Simulation summary

Task: estimate the r²SCAN result for a V(Ti)^× center (next to 6 Se) in Ti2Hf3S2Se8 [#156] (45-atom cell, from the pure elements) (remark: doubtful: it includes the strain energy of another functional's geometry).
Answer: E_form 5.20 eV

Task: estimate the PBEsol+SOC result for the (001) surface of GdP [Fm-3m] (11.3 Å film).
Answer: γ_surf 0.83 J m⁻²